Computed values

tetragonal CuRh2Zn [No. 119] / LAK / near-Fermi-level density of states (DOS, window half-width ≈ 0.2 eV) 0.533 states/eV per atom / average electron speed at the Fermi level 3.241 10⁵ m/s / DOS spin polarization near EF -28.39 % / largest local magnetic moment (spin contribution) 0.656 μ_B